DFT results

With DFT (PBE), we obtain for an orthorhombic Ti₂HfCN₂(010) slab (Immm) (8.9 Å thick film) an average nearest-neighbour interatomic distance of 2.118 Å, a vertical distance between the film's topmost and bottommost nuclei of 6.697 Å and a closest atom–atom distance of 2.019 Å.